Within r2SCAN, a (311)-oriented surface of Mg1 Pd1 Pt1 in Cmmm, orthorhombic is found to have a surface energy γ of 1.44 J/m2. A (001)-oriented surface of C1 Li1 Sc1 in P4/nmm, tetragonal (another cut of the same face) was studied in r2SCAN, where its surface energy γ equals 1.48 J/m2. Within r2SCAN, a (0001)-oriented surface of Al1 B6 Ga2 Mg3 in P3m1, trigonal is found to have a surface energy γ of 0.82 J/m2. Within r²SCAN+rVV10, a (001)-oriented surface of Cs2 O6 Zn5 in P4̄m2, tetragonal is found to have a surface energy γ of 0.57 J/m2. Within r2SCAN, a (112)-oriented surface of Ca1 Pt1 Si3 in I4mm, tetragonal is found to have a surface energy γ of 1.09 J/m2. Within r2SCAN, a (100)-oriented surface of Ga1 Sn1 Zr1 in Cmmm, orthorhombic is found to have a surface energy γ of 0.74 J/m2. Within r2SCAN, a (101̄)-oriented surface of Ag1 Pd2 Ra2 Tl1 in Cm, monoclinic is found to have a surface energy γ of 0.38 J/m2. The (100) surface of RhAs3 in Im-3 was studied in r²SCAN+rVV10, where its surface energy γ equals 1.33 J/m2. The (001) surface of BaLaNi2N2 in Pmc21 was studied in r2SCAN, where its surface energy γ equals 0.58 J/m2. A (0001)-oriented surface of Cs1 H5 La5 S4 in R3m, rhombohedral (another cut of the same face) was studied in r2SCAN, where its surface energy γ equals 0.85 J/m2. The (0001) surface of CsLi2Pt3 in P6/mmm was studied in PBE, where its surface energy γ equals 0.54 J/m2. Within r2SCAN, the (20-1) surface of HfZr2 in C2/m is found to have a surface energy γ of 2.03 J/m2. A (101)-oriented surface of Hf3 P2 in Pnma, orthorhombic was studied in r2SCAN, where its surface energy γ equals 1.95 J/m2. A (211)-oriented surface of As1 Na1 Pt1 in I4₁md, tetragonal was studied in r2SCAN, where its surface energy γ equals 0.62 J/m2. A (112̄0)-oriented surface of Hg3 Te2 in P3̄m1, trigonal was studied in r2SCAN (remark: perhaps lowered by a distortion), where its surface energy γ equals 0.09 J/m2. A (112̄1)-oriented surface of Ru3 Si2 Th1 in P6/mmm, hexagonal was studied in r²SCAN+rVV10, where its surface energy γ equals 2.18 J/m2. A (111)-oriented surface of Au1 Ba2 Ir1 in Fm3̄m, cubic was studied in PBE, where its surface energy γ equals 0.48 J/m2. A (100)-oriented surface of Ho1 Ir1 Si3 in I4mm, tetragonal was studied in r2SCAN, where its surface energy γ equals 1.32 J/m2. A (0001)-oriented surface of Cl1 Cu1 O2 Sr2 in R3̄m, rhombohedral (another cut of the same face) was studied in r²SCAN+rVV10 (remark: may be polar), where its surface energy γ equals 1.59 J/m2. Within r²SCAN+rVV10, the (310) surface of Ti3SnB in Pm-3m is found to have a surface energy γ of 2.40 J/m2. Within r²SCAN+rVV10, a (110)-oriented surface of Fr1 O3 Pa1 in Pm3̄m, cubic is found to have a surface energy γ of 0.94 J/m2. A (001)-oriented surface of Cs1 Ge2 Pd1 Pt1 in I4mm, tetragonal (another cut of the same face) was studied in r²SCAN+rVV10, where its surface energy γ equals 0.53 J/m2. Within r2SCAN, a (0001)-oriented surface of As4 Cs1 Th2 Zr1 in R3̄m, rhombohedral (another cut of the same face) is found to have a surface energy γ of 0.81 J/m2. A (202̄1)-oriented surface of NiAs-type PtSn in P6₃/mmc, hexagonal was studied in PBE, where its surface energy γ equals 1.02 J/m2. A (331)-oriented surface of Li1 Na1 Pt1 Sn1 in F4̄3m, cubic was studied in r2SCAN, where its surface energy γ equals 0.57 J/m2. The (105) surface of La2Ru2Ag in I4/mmm was studied in PBE (remark: perhaps lowered by a distortion), where its surface energy γ equals 0.15 J/m2. Within rev-vdW-DF2, a (0001)-oriented surface of O2 Sn1 in P3̄m1, trigonal is found to have a surface energy γ of 0.13 J/m2. A (100)-oriented surface of Pt2 Rb1 in Fd3̄m, cubic was studied in PBE, where its surface energy γ equals 0.56 J/m2. Within r²SCAN+rVV10, a (101̄0)-oriented surface of Ba1 Bi1 Cu1 in P6₃/mmc, hexagonal is found to have a surface energy γ of 0.74 J/m2. Within r2SCAN, a (301)-oriented surface of Au4 Mg1 in I4/m, tetragonal is found to have a surface energy γ of 1.03 J/m2. A (101̄3)-oriented surface of hcp Cd was studied in r²SCAN+rVV10, where its surface energy γ equals 0.75 J/m2. As measured, Cd (phase not stated) has a mean surface energy of 0.67 J/m² (573 K). Within PBE, a (041)-oriented surface of Te5 Zr1 in Cmcm, orthorhombic is found to have a surface energy γ of 0.11 J/m2.